Simulation summary

hybrid DFT (HSE06) predicts that a Ga vacancy near the interface of amorphous Al2O3 on amorphous InGaZnO4 (2.2 Å into the amorphous InGaZnO4 from interface 1) (remark: one site in one model; a metastable level; an unsure charge correction; this method missed its lab check) has a transition level above valence band of amorphous InGaZnO4 (-2/-3) of 1.53 eV.
TASK predicts that interstitial Zn near the a-SiO$_{2}$/a-InGaZnO$_{4}$ interface (model 2) (depth of 0.7 Å in amorphous SiO$_{2}$ from interface 1, 4 O neighbor(s) in charge state +2, 4 O neighbor(s) in charge state 0) (remark: one site in one model; a metastable level in HSE06; includes a wider rearrangement of the stack; not converged with the cell's size; the same calculation in HSE06 missed its lab check) has a transition level above valence band of amorphous InGaZnO4 (+2/+1) of 1.51 eV and a transition level above valence band of amorphous InGaZnO4 (+1/0) of 1.32 eV.